| formula | case | theory | Ni-N(ring) coordination bond length [Å] | Ni–OH₂ distance [Å] |
|---|---|---|---|---|
| aqueous [Ni(C3H4N2)3(H2O)3]²⁺ | octahedral, triplet, ligand bound by 3 ring N, protonated at ring N ×3; ligand, in any protonation state: imidazole | B3LYP-D4/C-PCM with no outer waters | 2.062 | 2.165 |